Computed values

compound & symmetry & system & functional & remark & m$_{e}$* [m_0] & lab value \\
\hline
carbon disulfide & Pbcn & under 1.5 GPa & HISS & - & 1.03 & - \\
Sr$_{2}$SH$_{2}$ & P-3m1 & - & WC & - & 0.59 & - \\
tungsten disulfide & P-6m2 & under biaxial strain of +0.75% in the (0001) plane & rev-vdW-DF2 & - & 0.58 & - \\
KScSiSe$_{2}$S$_{2}$ & P2$_{1}$ & lattice fixed to that of KYSiSe$_{2}$S$_{2}$ & SCAN+rVV10 & doubtful & 2.94 & - \\
MgNa$_{2}$SnS$_{4}$ & P-42m & - & rSCAN & - & 0.33 & - \\
InGa4P4Sb & R3m & - & TASK & - & 0.21 & - \\
silicon carbide & P3m1 & under uniaxial strain of -1% in the [1-100] direction & EV93 & - & 0.36 & unstrained SiC (phase not stated): electron mass 0.6 m_e \\
AlB$_{4}$N$_{5}$ & I-4 & ε = +3% along [001], all other strain components zero & PBEsol & - & 0.41 & - \\
NaAu3HfTe4 & P-43m & +3.6% biaxial strain in the (001) plane, other dimensions held & PBEsol & - & 0.11 & - \\
K$_{2}$LaReN$_{4}$ & I-4 & - & r²SCAN & - & 0.96 & - \\
Zn2Cd6S7Se & P3m1 & - & PBEsol & - & 0.12 & - \\
silver indium selenide & P4$_{2}$/m & under uniaxial strain of -1% in the [100] direction & HSE06 & - & 0.42 & - \\